Simulation summary

1. AlZnY2 (Fm-3m, No. 225): DFT (r2SCAN) lattice constant a 7.183 Å